Simulation summary

crystal  symmetry  theory  remark  formation energy [eV per atom]
Ta2NbV3C3  P3m1  PET-OMat-S (machine-learned potential)  -  -0.50
SnHgS2  No. 5  PBEsol+SOC  doubtful: it includes the strain energy of another functional's geometry  -0.28
V6PtIn  Pm-3  DFT-HSE06  doubtful: it includes the strain energy of another functional's geometry  -0.20
HfZr4WN6  No. 156  DFT (LDA)  -  -1.83
MgAg2SiS4  No. 111  PET-OMAD-S (machine-learned potential)  -  -0.64
Cu2RuBr6  No. 148  r²SCAN+rVV10  -  -0.61
NbW2MoSi8  No. 65  r²SCAN+SOC  -  -0.37
La4Se3O  No. 221  DFT-PBEsol  -  -2.03